Computed values

DFT (r2SCAN) gives MgRh4Zn2Sn (space group P4/mmm) an ωp of 5.59 eV, a root-mean-square Fermi velocity of 7.64 ×10⁵ m/s, a ρλ of 12.8 ×10⁻¹⁶ Ω m², a ħω_p,min of 5.29 eV, a maximum Drude plasma frequency of 5.73 eV and a product of resistivity and electron mean free path along the most favourable axis of 12.1 ×10⁻¹⁶ Ω m².
DFT (r2SCAN) gives Sr8PtAu2N (space group P2/m) an ωp of 2.07 eV, a root-mean-square Fermi velocity of 3.42 ×10⁵ m/s, a ρλ of 41.8 ×10⁻¹⁶ Ω m², a ħω_p,min of 1.90 eV, a maximum Drude plasma frequency of 2.15 eV and a product of resistivity and electron mean free path along the most favourable axis of 37.2 ×10⁻¹⁶ Ω m².
DFT (r2SCAN) gives La2CoAu (space group Amm2) an ωp of 3.97 eV, a root-mean-square Fermi velocity of 4.93 ×10⁵ m/s, a ρλ of 16.2 ×10⁻¹⁶ Ω m², a ħω_p,min of 3.70 eV, a maximum Drude plasma frequency of 4.22 eV and a product of resistivity and electron mean free path along the most favourable axis of 14.4 ×10⁻¹⁶ Ω m².
DFT (r2SCAN) predicts that YSc2PtGa3Ge2 (space group Amm2) has an ωp of 3.05 eV, a root-mean-square Fermi velocity of 3.87 ×10⁵ m/s, a ρλ of 22.8 ×10⁻¹⁶ Ω m², a ħω_p,min of 2.90 eV, a maximum Drude plasma frequency of 3.27 eV and a product of resistivity and electron mean free path along the most favourable axis of 21.4 ×10⁻¹⁶ Ω m².